Calculated properties

Formula & Space group & System & Theory & Result & measured \\
\hline
monoclinic BaSrSc2Se6 & Cm, no. 8 & - & HSE12+SOC & theoretical min. direct gap 2.952 eV & - \\
Sc2InAlN4 & R3m & - & DD-r²SCANH & theoretical min. direct gap 2.788 eV & - \\
trigonal LaYO3 (lanthanum yttrium oxide) & P-3m1, no. 164 & at 5 GPa & hybrid DFT (HSE06) & theoretical min. direct gap 5.496 eV & - \\
trigonal CaZn2As2 & P-3m1, no. 164 & -2% biaxial strain in the (0001) plane & DFT (LDA) & theoretical min. direct gap 0.698 eV & - \\
cubic Li4Cl3Br & Pm-3m, no. 221 & - & DFT (r2SCAN) & theoretical min. direct gap 6.850 eV & - \\
monoclinic RbAuSeS2 & C2/c, no. 15 & - & hybrid DFT (HSE06) & theoretical min. direct gap 2.693 eV & - \\
BaTe & P63/mmc & - & DD-RSH-CAM & theoretical min. direct gap 2.691 eV & - \\
orthorhombic InGaAsSb & Pmm2, no. 25 & -4.5% uniaxial strain along [100], other dimensions held & hybrid DFT (HSE06) & theoretical min. direct gap 0.234 eV & - \\
orthorhombic SiC (silicon carbide) & I212121, no. 24 & - & HSE12 & theoretical min. direct gap 0.165 eV & SiC (cubic, F-43m): smallest direct gap 6.0 eV (300 K) \\
tetragonal Ti3Pt3Ge2Pb & I-4m2, no. 119 & - & TASK & theoretical min. direct gap 1.224 eV & - \\
rhombohedral In5Al2As4P3 & R3m, no. 160 & - & hybrid DFT (HSE06) & theoretical min. direct gap 1.067 eV & - \\
monoclinic Zn3CdO2S2 & C2, no. 5 & +3% biaxial strain in the (001) plane & HSE03 & theoretical min. direct gap 1.806 eV; E_strain 10.39 meV/atom; average of the two in-plane principal stresses (tension taken as positive) 3.327 GPa & - \\